| Compound | Functional | Stretched C-Cl bond length in the TS geometry (bond breaking) [angstrom] | Magnitude of the imaginary vibrational wavenumber at the saddle point, slab kept rigid [cm-1] | net QTAIM charge on the adsorbate in the transition state [e] | Zero-point energy contribution to the forward activation barrier [eV] |
|---|---|---|---|---|---|
| the reaction CH3Cl* → CH3* + Cl* on Al-terminated NiAl(100) | rev-vdW-DF2 | 2.32 | 280 | -0.59 | -0.10 |